Simulation summary

## monoclinic HfO2(001) (aminated, bridging NH2: 3.8 nm⁻², bridging OH: 3.8 nm⁻²), reaction O-H* + MoF6 → O-MoF5* + HF, 1.06 nm² supercell
optB88-vdW//r2SCAN+rVV10 results
remark: not checked against measurements; the slab has a lower form
reaction energy (from the separated reactants to the adsorbed products): -0.75 eV
reaction energy (from the separated reactants to the separated products): -0.11 eV
desorption energy of the gaseous product: 0.64 eV